Q: What does r2SCAN give for RbH₂AsO₄ (Fdd2)?
A: The mean Bader charge (Rb) is 0.90 e, the mean Bader charge (H) is 0.66 e, the mean Bader charge (As) is 2.80 e and the mean Bader charge (O) is -1.25 e.

Q: What does r2SCAN give for La₂Mg₃Ni₂Ga (Cm)?
A: The mean Bader charge (La) is 1.07 e, the mean Bader charge (Ni) is -2.19 e and the mean Bader charge (Ga) is -1.01 e.